Calculated properties

We ran rev-vdW-DF2 on the sublimation 1/2 Al2(C4H10NO)2(Me)4(s) → AlC6H16NO(g) (C4H10NO has SMILES CNCCC[O-]) (molecular crystal, space group P21/c, 2 formula units per primitive cell) (remark: this method missed its lab check on differences between like compounds; probably too high, as the crystal has no thermal expansion or disorder) and found that its sublimation entropy ΔS_sub at 298 K and 1 bar is 220 J/(mol K). We ran ωB97X-D3(BJ) on gaseous Fe(CO)3(PH3)⁺ (doublet, cation of: tricarbonyl(phosphine)iron) (remark: a ground state's spin is unsure) and found that its shortest Fe–C bond length (central atom to ligand) is 1.864 Å, its longest center-to-ligand Fe–C distance is 1.876 Å, its Fe-P internuclear distance is 2.297 Å, its smallest C–Fe–C bond angle is 91 °, its largest carbon–iron–carbon bond angle is 178 ° and its minimum bond angle θ(C–Fe–P) is 89 °.